Calculated properties

Crystal & Space group & Case & Theory & d$_{min}$(I-Pt) [Å] & d$_{min}$(I-Al) [Å] & I offset from the closest perfect-lattice Al position (a vacancy) [Å] & Iodine hopping distance [Å] \\
\hline
cubic PtAl$_{2}$ & #225 & I diffusing interstitially, I on a Pt site with the Pt atom pushed out at rest, highest saddle for 3D diffusion, I coordinated by 4 Pt and 4 Al, host Al displaced from lattice sites & DFT (r2SCAN) & 2.62 & 3.06 & 1.55 & 1.63 \\